Formula	Symmetry	Theory	Result
rock-salt scandium bismuthide	-	DFT (r2SCAN)	phonon-limited resistivity at 300 K along the best direction 19.57 μΩ cm; ratio of the highest to the lowest resistivity by direction 1.00; phonon-limited resistivity at 77 K by Ziman's formula in r2SCAN 2.97 μΩ cm; rise of the phonon-limited resistivity with temperature at 300 K in r2SCAN 0.36 % per K; Drude lifetime of the electrons at 300 K in r2SCAN 40.7 fs; plasma energy in r2SCAN 2.48 eV
BaMg2GeSi	I4mm, No. 107	DFT (PBEsol)	phonon-limited resistivity at 300 K along the best direction 42.48 μΩ cm; ratio of the highest to the lowest resistivity by direction 1.22; phonon-limited resistivity at 77 K by Ziman's formula 7.85 μΩ cm; rise of the phonon-limited resistivity with temperature at 300 K 0.36 % per K; Drude lifetime of the electrons at 300 K 16.1 fs; plasma energy in PBEsol 2.51 eV
Ba2PdPt	Pmma, No. 51	DFT (PBEsol)	phonon-limited resistivity at 300 K along the best direction 33.61 μΩ cm; ratio of the highest to the lowest resistivity by direction 1.50; phonon-limited resistivity at 77 K by Ziman's formula 9.44 μΩ cm; rise of the phonon-limited resistivity with temperature at 300 K 0.34 % per K; Drude lifetime of the electrons at 300 K 31.9 fs; plasma energy in PBEsol 1.93 eV
strontium subnitride	P-3m1, No. 164	DFT (PBEsol)	phonon-limited resistivity at 300 K along the best direction 5.89 μΩ cm; ratio of the highest to the lowest resistivity by direction 10.74; resistivity at 300 K of a square wire 8 nm wide 30.2 μΩ cm